Calculations on a dilute Ti impurity in Cu₃Sn (#194) with r2SCAN meta-GGA (remark: it replaces Cu) yield a heat of solution ΔH_sol at the solubility limit of 0.67 eV and a solute-induced volume change of 6.1 Å³ per solute atom.
Calculations on a dilute Sn solute in orthorhombic PtSi (Pnma) with r2SCAN meta-GGA (remark: it replaces Si) yield a heat of solution ΔH_sol at the solubility limit of 0.69 eV and a solute-induced volume change of 8.3 Å³ per solute atom.
Calculations on a dilute Si impurity in NaLuPd₆O₈ (#200) with r2SCAN meta-GGA (remark: it replaces Pd) yield a heat of solution ΔH_sol at the solubility limit of 4.59 eV and a solute-induced volume change of -3.7 Å³ per solute atom.
Calculations on a dilute Zn solute in Y5Ru2 (C2/c) with r2SCAN meta-GGA (remark: it replaces Ru) yield a heat of solution ΔH_sol at the solubility limit of 0.36 eV and a solute-induced volume change of 6.3 Å³ per solute atom.